At the rev-vdW-DF2 level, As substituting for Ge (site 1 of 3) in Si₈C₅Ge₃ [Cm, #8] (1 out of 6) (remark: doubtful: it includes the strain energy of another functional's geometry) shows a ΔE_sub of 0.07 eV.